First-principles data

KCaMnO4 (Fdd2) (element: K, temperature: 1200, vacancies: 2) was studied in PET-OMat, by classical dynamics (remark: an upper limit), where its log₁₀ Dtr of K (or upper bound) at 1200 K for a vacancy fraction of 2% on its sublattice (universal-potential MD) equals -6.92 cm²/s and its log σ_ion (or upper bound) for K from uMLIP MD at T = 1200 K and 2% K-site vacancy concentration equals -2.81 S/cm.